Calculated properties

Ca2GaSi in P21/m by r²SCAN => (ρλ)_max (worst transport axis) 59.3 ×10⁻¹⁶ Ω m²